Simulation summary

MgGaAlSe4 [I-4], temperature: 300
functional: Boltzmann equation in PET-MAD, on a structure that the potential relaxed and DFT didn't
off-diagonal share of the lattice thermal conductivity at 300 K in an MLIP-based BTE calculation: 1.00 %
4-phonon scattering normalised by total scattering for heat-transporting modes at 300 K (phonon Boltzmann equation, MLFF): 7.0 %
thermal-conductivity-weighted median phonon mean free path at 300 K from the BTE with a machine-learning interatomic potential: 90.6 nm
lattice contribution to the a-axis thermal conductivity at 300 K (MLFF + BTE): 7.57 W/mK
lattice thermal conductivity along the b axis at 300 K from the Boltzmann transport equation with a machine-learning potential: 7.57 W/mK
lattice contribution to the c-axis thermal conductivity at 300 K from Boltzmann transport theory with a machine learning potential (MLP): 10.17 W/mK

SrAl2Ge2 [P-3m1]
functional: r2SCAN meta-GGA
rms Fermi velocity: 3.36 10⁵ m/s
plasma frequency for light polarized along a: 0.93 eV
b-axis plasma energy ħω_p: 0.93 eV
unscreened plasma frequency along c: 0.48 eV

SrCdS2 [Pnma]
functional: r²SCAN, without spin-orbit coupling, over all directions
electron effective mass m*: 0.31 m_e

Cu2HgSiTe2Se2 [Fmm2]
functional: r²SCAN+rVV10
ρ: 6.42 g/cm3
energy above the lowest-energy combination of other phases: 37 meV atom⁻¹
cohesive energy per atom: 3.25 eV/atom

Al4Bi3As [P-43m], temperature: 900, bands: hse06, carriers: electrons, doping: 19
functional: strained cells' levels (r²SCAN, without spin-orbit coupling)
conduction-band deformation potential: 5.9 eV

orthorhombic bismuth titanate [Aea2]
functional: r2SCAN meta-GGA
formation enthalpy: -2.3 eV/atom

Ni2GaAl2 [P-3m1], (11-20) surface plane, without spin polarization
functional: r2SCAN meta-GGA
surface formation energy: 1.7 J m-2

Li3RuO4 [P2/c]
functional: time-dependent LDA
main EELS peak energy (TDDFT): 22.8 eV

AgScSe2 [P3m1], (01-13) surface plane
functional: r2SCAN meta-GGA
remark: perhaps lowered by a distortion
surface formation energy: 0.4 J m-2

InGe2Sb [I-42d]
functional: r²SCAN+rVV10
modulus of rigidity (G): 30 GPa
Young's modulus: 77 GPa

Ag2TeI4 [C2/m]
functional: r²SCAN+rVV10
formation enthalpy: -0.1 eV/atom

CaMgB2O5 [P21/c], gap: HSE06, wavelength: 589, thickness: 500
functional: r2SCAN meta-GGA
computed E_P at the smallest direct gap: 0.33 eV

SrWN3 [P1], (010) surface plane
functional: r2SCAN meta-GGA
remark: may be polar
surface formation energy: 1.2 J m-2

HgSc2O4 [Fd-3m], (100) surface plane
functional: r2SCAN meta-GGA
ionization energy: 5.5 eV

Hf4Fe4Ge7 [I4/mmm]
functional: r2SCAN meta-GGA
ρ: 10.43 g/cm3
energy above the lowest-energy combination of other phases: 10 meV atom⁻¹
cohesive energy per atom: 5.19 eV/atom
D(E_F): 0.43 per eV per atom

CdZnSe2 [P-4m2]
functional: r2SCAN meta-GGA
average energy of the polar LO modes: 27 meV
optical dielectric constant entering the Fröhlich polaron model: 6.52
total (electronic + ionic) dielectric constant used for polaron modeling: 10.0

mercuric chloride [Pnma], (010) surface plane
functional: r²SCAN+rVV10
surface formation energy: 0.2 J m-2

SrV4S8 [R3m]
functional: r2SCAN meta-GGA
modulus of rigidity (G): 33 GPa
Young's modulus: 83 GPa

beta-LaSc3(BO3)4 [R32]
functional: r2SCAN meta-GGA
ρ: 3.80 g/cm3
energy above the lowest-energy combination of other phases: -6 meV atom⁻¹
cohesive energy per atom: 7.01 eV/atom
experimental value: LaSc3(BO3)4 (monoclinic, C2/c): density 3.8 g/cm³ (single crystal, undoped)

Hf4ON [P21/c]
functional: r2SCAN meta-GGA
modulus of rigidity (G): 117 GPa
Young's modulus: 290 GPa

Te2BrCl [C2/m], (40-1) surface
functional: r²SCAN+rVV10
surface formation energy: 0.2 J m-2

open-framework silicon (Si24)
functional: r2SCAN meta-GGA
formation enthalpy: 0.1 eV/atom

Ag3Ga3SiS8 [P-4]
functional: HSE06 hybrid DFT
mean atomic volume: 22 Å³ per atom

WOI2Br [C2/m]
functional: Boltzmann equation in r²SCAN+rVV10
relative coherence contribution to the lattice thermal conductivity at 300 K (BTE, r2SCAN): 3.73 %
average phonon linewidth-to-frequency ratio at 300 K from the Boltzmann transport equation with r2SCAN: 1.79 %